Calculated properties

Q: What does DFT (r2SCAN) give for a Ga atom (bonded to 4 O; 3.40 Å from the defect) at an O vacancy (charge +2; the missing O was bonded to 1 In, 1 Ga and 2 Zn; nearest metals Zn at 2.4 Å, Zn at 2.4 Å, Ga at 2.6 Å, Zn at 3.3 Å and Ga at 3.4 Å) in amorphous indium gallium zinc oxide with an atomic ratio of In:Ga:Zn = 1:1:2 (remark: not checked against measurements; a learned potential made the glass; includes a lasting rearrangement of the glass; without the cell's charged background, about 0.2 eV higher per unit of positive charge; with the core hole its sign may differ)?
A: The Ga 1s binding energy shift without final-state effects, relative to the Ga average in the defect-free film is 0.30 eV and the initial-state Ga 1s core-level binding energy shift relative to the same atom in the defect-free structure is -0.28 eV.

Task: estimate the r2SCAN ΔSCF result for an In atom (neighbours O at 2.13, 2.14, 2.14, 2.23 and 2.29 Å; H at 1.90 Å; nearest metal Zn at 2.99 Å; 1.9 Å from the defect) at interstitial H (charge -1; as H on metal; nearest metals In at 1.9 Å, In at 1.9 Å, Ga at 3.2 Å, Ga at 3.2 Å and Zn at 3.3 Å) in low-density amorphous structure of InGaZnO4 at 4.75 grams per cubic centimetre (remark: not checked against measurements; a learned potential made the glass; usually not the lowest form at this charge; includes a lasting rearrangement of the glass; without the cell's charged background, about 0.2 eV higher per unit of positive charge).
Answer: In 3d BE shift vs. mean In BE of the defect-free film -0.28 eV

Q: What does RPBE on r2SCAN geometries give for the recoil ejection of SiH2 from the surface of Si(111), with one H on each top Si atom, then modified (added H: 10.4 per nm²) (kick along the outward normal to the group SiH2 as a whole, which has 2 Si-Si bonds to the surface and whose Si lies 1.48 Å below the highest atom, 1.15 nm² cell at 0 K) (remark: the same calculation in r2SCAN missed its lab check on differences between elements' cohesive energies)?
A: The frozen-fragment dissociation energy for loss of neutral SiH2 is 4.78 eV.

Q: What does LDA on r2SCAN+rVV10 geometries give for a capacitor at V = 0 (film: wurtzite AlN (0001), both electrodes: IrO2 (101) with O termination) (8 cation planes thick, rutile IrO2 strained to fit the film, single domain, polarized from bottom to top, with one N moved from the film's outermost layer into the electrode at the bottom interface, one per 50 Å², neutral cell) (remark: not checked against measurements; an electrode reconstructed; the vacancy moved or changed its form; the defect is spread over several sites)?
A: The film-to-electrode N transfer energy ΔE is -1.06 eV.

Task: estimate the transition-state theory on r2SCAN+rVV10 result for MoOCl4 adsorbed on a full inhibitor layer of ethanol (bound by EtOH + OH* → C2H5O* + H2O; 3.4 per nm²) on a-SiO2 (4.1 OH/nm²) (1.45 nm² surface unit cell) (remark: not checked against measurements; one patch of a glass that a learned potential made; the slab has a lower form; with estimated vibrations).
Answer: Arrhenius E_a for molecular desorption at 400 °C 0.50 eV, log10 of the frequency factor for molecular desorption in s⁻¹ at 400 °C 16.6, log10 of the first-order rate constant for molecular desorption in s⁻¹ at 250 °C 11.7 and log10 of the first-order rate constant for molecular desorption in s⁻¹ at 400 °C 12.8

Q: What does HSE06 + Boltzmann transport with a constant mean free path give for the yttrium rhodium boride YRh3B2 (P6/mmm) (r2SCAN-optimized geometry) (remark: the same calculation in r2SCAN missed its lab check; a component's sign depends on the scattering that is assumed; so anisotropic that a polycrystal's value can lie far from the mean)?
A: The 295 K ordinary Hall coeff. (low field, B along a, − for electrons, + for holes) is 2.39 ×10⁻¹⁰ m³/C, the normal Hall coefficient at 295 K in a weak magnetic field parallel to c (negative for n-type conduction) is 5.75 ×10⁻¹⁰ m³/C and the direction-averaged ordinary low-field Hall coefficient R_H at 295 K (negative for electrons) is 3.51 ×10⁻¹⁰ m³/C.

Task: estimate the PBE0-D3(BJ) result for gaseous Ti(NHtBu)(OMe)3.
Answer: Ti-L bond length (L bound through N) 1.889 angstrom, smallest Ti-O interatomic distance, central atom to ligand 1.787 angstrom, longest Ti-O bond length, centre to ligand 1.798 angstrom, IAO net atomic charge on the central titanium atom 1.46 e and q(Ti) of the central atom from Bader analysis 2.28 e

Q: What does r2SCAN-D4//PBE0-D3(BJ) give for the gas-phase reaction ZnCl(OiPr) → ZnHCl + Me2CO (remark: not checked against measurements)?
A: The enthalpy of activation at 298 K (one step) is 120.3 kJ mol⁻¹.

Q: What does DFT-PBEsol give for randomly distributed O interstitials in wolfram (Im-3m) (3.0 for every 100 atomic sites of the perfect crystal)?
A: The ρ_calc is 19.4 g cm⁻³ and the (V − V_perfect)/V_perfect at equal number of lattice sites (uncertainty ≥ 0.5 pp) is 1.8 %.

Task: estimate the HSE06 + Boltzmann transport with a constant mean free path result for SrAl2 (Imma) (r2SCAN structure, axes a < c < b) (remark: the same calculation in r2SCAN missed its lab check; so anisotropic that a polycrystal's value can lie far from the mean).
Answer: single-band carrier concentration at 295 K from the absolute value of the mean R_H 0.564 ×10²² cm⁻³ and μ_H/λ at 295 K (mean free path λ in nm) 1.82 cm² V⁻¹ s⁻¹

Q: What does PBE0-D3(BJ)//ωB97X-D3(BJ) give for the gas-phase ion-pair formation e⁻ + GaMe(OiPr) → GaMe⁺ + OiPr⁻ + e⁻ (remark: not checked against measurements)?
A: The 0 K thermochemical threshold energy is 8.40 eV.

Q: What does r2SCAN-D4//ωB97X-D3(BJ) give for the gas-phase bond fission of AuBr2 yielding AuBr + Br (remark: not checked against measurements)?
A: The bond dissociation energy at 0 K is 2.69 eV.

Task: estimate the transition-state theory on r2SCAN+rVV10 result for bis(cyclopentadienyl)dihydridomolybdenum adsorbed on TiN(111) surface with a full O monolayer at bulk-continuation N sites, one in three O present as O-H (0.93 nm² surface unit cell) (remark: not checked against measurements).
Answer: Arrhenius E_a for molecular desorption at 250 °C 0.97 eV, log10 of the frequency factor for molecular desorption in s⁻¹ at 250 °C 17.5, log10 of the first-order rate constant for molecular desorption in s⁻¹ at 150 °C 5.9, log10 of the first-order rate constant for molecular desorption in s⁻¹ at 250 °C 8.1, log10 of the first-order rate constant for molecular desorption in s⁻¹ at 350 °C 9.6 and log10 of the first-order rate constant for molecular desorption in s⁻¹ at 450 °C 10.7

Task: estimate the DFT (r2SCAN) result for the hcp Ru(0001) / C54 TiSi2(001) junction (listed from the bottom up, matched at 3:1 surface cells, strained by up to 1%, close-packed rows parallel, with a the shortest axis and c the longest) (remark: an idealized interface).
Answer: interlayer distance, lower Ru to upper TiSi2 2.05 angstrom, shortest Ru-Si distance between the lower Ru and the upper TiSi2 2.36 angstrom and shortest Ru-Ti distance between the lower Ru and the upper TiSi2 2.57 angstrom

Q: What does LDA on rescaled PBEsol geometries give for the (530) surface of MoSi2 (C11b structure, unreconstructed, vicinal to (110)) (remark: not checked against measurements)?
A: The surface energy σ is 2.7 J/m².

Task: estimate the DFT (r2SCAN) result for cadmium on a gallium site at an I2-type (0001) stacking fault in gallium mononitride (P63mc) (defect charge of -1).
Answer: cadmium Bader net charge at the nearest site to the fault plane 0.99 e, nearest-neighbour distance of Cd at the site closest to the fault plane 2.171 angstrom, Q_Bader(Cd), far from the fault 1.01 e and shortest bond length of Cd in the bulk-like region away from the fault 2.178 angstrom